First-principles data

Compound  Case  Method  Remark  Segregation energy from a substitutional site in bulk CuAl2 (negative if bound) [eV]
Al substituting for Cu at the (112)[1-10] symmetric tilt grain boundary in θ-CuAl2  substituting on the most compressed Cu site, one antisite atom per 0.83 nm²  DFT (r2SCAN)  not checked against measurements  0.37